- amorphous SiO2 with 4.1 OH per nm², reaction O-H* + Ru(EtCp)2 → O-Ru(EtCp)* + EtCpH (Ru(EtCp)2 = bis(ethylcyclopentadienyl)ruthenium) at a full inhibitor layer of bis(dimethylamino)dimethylsilane (bound by SiMe2(NMe2)2 + H* → SiC4H12N* + C2H7N; 2.1 per nm²), less one molecule per cell,, 1.45 nm² cell, gas at 10 Pa: transition-state theory on HSE06-D3(BJ)//r2SCAN+rVV10 (remark: not checked against measurements; one patch of a glass that a learned potential made; the reference layer relaxed to a lower form; the slab has a lower form; with estimated vibrations) Arrhenius activation energy of the reaction from the adsorbed state at 250 °C 2.46 eV, decadic logarithm of the rate coefficient in s⁻¹ for reaction out of the adsorbed state at 250 °C -12.6, log10 of the backward rate constant (s⁻¹) at 250 °C 7.0, Ea,des of the gaseous product at 250 °C (Arrhenius) 1.20 eV, log10 of the desorption rate constant of the gaseous product in s⁻¹ at 250 °C 6.2, log10 of the reaction probability per surface collision at 250 °C -22.8